Simulation summary

compound  space group  functional  colour CIELAB (L*)  colour CIELAB (a*)  colour CIELAB (b*)  colour CIELAB (C*)
Ta12Sn3As  Pmmm  r2SCAN meta-GGA  79  0.00  2  3
cubic Sc-Ti-Ni compound ScTiNi₄  F-43m  r2SCAN meta-GGA  85  4  7  8
tetragonal Ti-V-Mn-Co compound TiVMnCo  P4mm  r2SCAN meta-GGA  82  -1  0.00  1
orthorhombic rhenium phosphide (Re₂P)  Pnma  r2SCAN meta-GGA  78  0.00  2  2
tetragonal Sc-Ni-Pt compound ScNiPt₂  P4/mmm  r2SCAN meta-GGA  81  1  -2  2
tetragonal V-Ga-Al compound V₄GaAl₄  I4/mmm  r2SCAN meta-GGA  79  -2  2  3
Ca2Rh5ZnSi2  P4/mbm  r2SCAN meta-GGA  79  -1  12  12
tetragonal Y-Ru-Cu compound Y₅RuCu₄  P4/mmm  r2SCAN meta-GGA  74  0.00  9  9
tetragonal yttrium platinum germanide (YPt₆Ge)  P4/mmm  r2SCAN meta-GGA  79  1  -2  2
cubic Ti-V-W-Mn compound TiVWMn  F-43m  r2SCAN meta-GGA  82  -3  3  4
orthorhombic Zr-Cu-Sn compound ZrCuSn  Pnma  r2SCAN meta-GGA  73  1  -1  1
orthorhombic calcium silver silicide (Ca₂Ag₂Si)  Immm  r2SCAN meta-GGA  82  -1  5  5
orthorhombic Sr-Ag-Zn compound SrAgZn  Pnma  r2SCAN meta-GGA  86  -2  -1  3
Mn2Co2RhPtAl2  P-4m2  r2SCAN meta-GGA  75  -4  0.00  4
tetragonal Ti-Mn-Ru compound Ti₅MnRu₄  P4/mmm  r2SCAN meta-GGA  80  1  -2  2
orthorhombic La-Ag-In compound La₂Ag₂In₃  Cmcm  r2SCAN meta-GGA  79  -1  7  7
Cu4SiP10  R3m  r2SCAN meta-GGA  71  0.00  1  1
trigonal nickel copper antimonide (NiCuSb₂)  P-3m1  r2SCAN meta-GGA  85  2  8  8
cubic La-Y-Ag-Al compound LaYAgAl  F-43m  r2SCAN meta-GGA  76  2  -2  3
monoclinic Sr-Pd-Zn compound Sr₂Pd₃Zn₂  C2/m  r2SCAN meta-GGA  75  3  4  5
orthorhombic strontium rhodium oxide (SrRhO₃)  Cmcm  r2SCAN meta-GGA  60  1  -2  2
MgPd2ZnAl2  P-3m1  r2SCAN meta-GGA  82  0.00  -3  3
Lu2HfIr3  P4/mmm  r2SCAN meta-GGA  75  6  13  15
orthorhombic Ti-Co compound TiCo₅  Cmmm  r2SCAN meta-GGA  81  0.00  -2  3